First-principles data

SevenNet-l3i5 (machine-learned potential) predicts that Ru2RhPt intermetallic [I4/mmm, No. 139] has a c44 of 118.5 GPa, a Poisson's ratio (Voigt–Reuss–Hill average) of 0.354, a polycrystalline longitudinal sound velocity of 5.284 km s⁻¹, a transverse elastic wave velocity in the polycrystal of 2.510 km s⁻¹ and a Debye temperature from elastic constants of 345.0 K.